{"formula": "gaseous LaCl2(OtBu)", "case": "name: (tert-butoxo)dichlorolanthanum", "xc": "ωB97M-V//ωB97X-D3(BJ)", "La 6s character of the excess-electron orbital in the relaxed anion [%]": 46, "La 5d character of the excess-electron orbital in the relaxed anion [%]": 34, "added-electron orbital character not attributable to occupied free-atom shells (geometry-optimized anion) [%]": 19, "r_rms (added-electron orbital, anion at its optimized geometry) [Å]": 2.6}